PdNi2 (space group P-3m1, trigonal) was studied in HSE, where its total magnetic moment per atom equals 0.7 μB per atom.
Within r²SCAN, Al substituting for Si in MnCo2Si (space group P4/mmm) (1 in 8) is found to have an a-axis lattice constant of 3.913 Å, a unit-cell edge length c of 2.872 Å, an average distance from the dopant site to its 14 nearest neighbors of 2.608 Å and a ΔV_atom/V_atom of 0.378 %.
Sn substituting for P (next to 4 In) in In3Ga4P4As3 (space group R3m) (1 in 12) was studied in GGA-PBEsol (remark: doubtful: it relaxed to a cell whose proportions differ from the given one's by over 8%), where its ΔE_sub equals 1.7 eV.
Within r²SCAN, a neutral Al self-interstitial (Al_i) in RhCo2Al4 (space group R-3m, rhombohedral) (28-atom cell, from the pure elements) is found to have a formation energy of -1.0 eV.